| formula | symmetry | system | method | remark | result | lab value |
|---|---|---|---|---|---|---|
| triclinic copper zinc indium sulfide CuZn₃InS₅ | P1 | Cl_S center (site 2 of 10), with 10% chlorine | DFT-LDA | doubtful | total magnetic moment per cell 0.447 μB; maximum local spin moment 0.212 μB | - |
| LaRhGa | P63/mmc | (11-20) surface, 4.4 Å film | r2SCAN+SOC | - | work function φ 2.96 eV | - |
| orthorhombic barium calcium hafnium oxide BaCaHf₂O₆ | Imm2 | neutral V_O center (site 2 of 3), 30 atoms per supercell | DFT (PBEsol) | - | calculated widest band gap in the vicinity of the Fermi level 2.809 eV; calculated E_gap (HOMO-LUMO) 0.614 eV | - |
| tetragonal rubidium sodium manganese fluoride Rb₂NaMnF₆ | I4/mmm | (100)-oriented surface, 8.8 Å thick film | r2SCAN+rVV10 | doubtful: it includes the strain energy of another functional's geometry | surface energy per unit area 0.54 J/m² | - |
| trigonal As1 O6 Pb1 V1 | P312 | (11-20)-oriented surface, 5.0 Å thick film | DFT-LDA | - | calculated bandgap energy 2.53 eV | - |
| HfTiInAl | I4/mmm | - | DFT (PBEsol) | - | v_L (polycrystal) 4.819 km s⁻¹; shear sound speed (polycrystalline) 2.696 km s⁻¹; elastic Debye temperature θ_D 339.0 K | - |
| orthorhombic Sr-Zn-In-Al compound Sr₂Zn₄InAl₃ | C222 | Ga_Zn center (site 2 of 3), substituted fraction x = 1/12 | r2SCAN+D4 | - | average DOS within approximately ±0.4 eV of the Fermi level 0.331 states/eV per atom | - |
| monoclinic Al1 Ga2 P3 Si3 | Cm | - | AM05 | doubtful: it includes the strain energy of another functional's geometry | E_f -0.27 eV per atom | - |
| NaZr2AsTe2 | R-3m | - | r2SCAN meta-GGA | - | lattice parameter a 4.020 Å; c 32.50 Å; density 5.865 g/cm^3; ⟨d_NN⟩ 2.874 Å; min. internuclear distance 2.708 Å | - |
| hexagonal Ca-Hg-Sn compound CaHgSn | P6₃mc | (11-20)-oriented surface, 9.6 Å thick film | r2SCAN+SOC | doubtful: the gap is so narrow that the bands may be crossed or inverted | calculated bandgap energy 0.08 eV | - |
| copper chromium selenide Cu₂CrSe₄ | - | Bi_Cu center in a sheet, substituted fraction x = 1/8 | HSE06 hybrid DFT | - | calculated widest band gap in the vicinity of the Fermi level 0.522 eV; total magnetic moment per cell 2 μB; maximum local spin moment 2.216 μB | - |
| trigonal Sr-Sn compound SrSn₂ | P-3m1 | Zn_Sn center, substituted fraction x = 1/18 | HSE06 hybrid DFT | doubtful | ΔE_sub 0.30 eV | - |
| monoclinic Nb-W-Mo compound NbW₃Mo₆ | P2₁/m | (100)-oriented surface, 14.9 Å thick film | r2SCAN+SOC | - | average DOS within approximately ±0.2 eV of the Fermi level 0.667 states/eV per atom | - |
| tetragonal lithium oxide | P4₂/mnm | (001)-oriented surface, 4.6 Å thick film | HISS | - | calculated bandgap energy 4.60 eV | bulk Li2O (Fm-3m): band gap 8.0 eV (single crystal) |
| Mo1 S4 Te2 W2 | - | 2D sheet | r2SCAN meta-GGA | - | lattice parameter a 3.305 Å; length of lattice vector b 17.07 Å; thickness t measured between outermost atomic centres 3.531 Å | - |
| WC-type MoN | P-6m2 | Zn substituting for Mo, 3.7% Zn | r2SCAN+D3(BJ) | - | average DOS within approximately ±0.4 eV of the Fermi level 0.514 states/eV per atom | - |
| ferroelectric LiNbO3 | R3c | Ge substituting for Li, 1 in 8 | PET-OMat-S (machine-learned potential) | - | ΔE_sub 3.47 eV | - |
| hexagonal barium antimonide BaSb | P-62m | La_Ba center (site 2 of 2), substituted fraction x = 1/18 | DFT (PBEsol) | doubtful | ΔE_sub -0.05 eV | - |
| tetragonal Ti-Ni-Cu compound Ti₄NiCu | P4/mmm | Co_Ni center, substituted fraction x = 1/4 | DFT (PBEsol) | - | ΔE_sub -0.01 eV | - |
| trigonal N2 Te1 Zr2 | P-3m1 | neutral Te_Zr center, 30 atoms per supercell | DFT (PBEsol) | - | average DOS within approximately ±0.4 eV of the Fermi level 0.125 states/eV per atom | - |
| cubic sodium silver zirconium selenide NaAg₃ZrSe₄ | P-43m | neutral V_Se center, 36 atoms per supercell | r2SCAN meta-GGA | - | average outward relaxation of the first-neighbor shell around the defect -0.511 Å; maximum atomic displacement in the host lattice 0.992 Å | - |
| orthorhombic V-W-Mo compound V₆W₅Mo | Immm | - | DFT (PBEsol) | - | average DOS within approximately ±0.4 eV of the Fermi level 0.856 states/eV per atom | - |
| Pb2CdSeTe2 | P-3m1 | As substituting for Te, 1 in 8 | SCAN | doubtful: the moment doesn't fit the electron count, so bands are partly filled on this k-mesh | total magnetic moment per cell 0.889 μB; maximum local spin moment 0.135 μB | - |
| monoclinic Sr-Ca-Rh compound Sr₃CaRh₈ | Cm | neutral V_Sr center (next to 3 Ca, 12 Rh and 1 Sr), 36-atom cell, chemical potentials of the pure elements | DFT (PBEsol) | - | formation energy E_f 3.23 eV | - |